Within r²SCAN+rVV10, Ir2O5Sr in P-1 is found to have a ρ_calc of 8.20 g/cm³, an E_compound − E_competing phases of 94 meV atom⁻¹ and a cohesion energy of 5.39 eV per atom.